First-principles data

the reaction Ru(CH2CHCHCH2)(PhEt)* → Ru(CH2CHCHCH)(PhEt)* + H* on Ru(0001) precovered with 7.5 CO per nm² (1.59 nm² cell, PhEt: ethylbenzene) was studied in harmonic transition-state theory on rev-vdW-DF2 (remark: this method missed its lab check on clean surfaces' barriers; may be too fast, as any rise to the separated fragments isn't counted), where its log10 of the unblocked reaction probability per gas-surface encounter at 300 °C (no blocking by the layer) equals 0.0.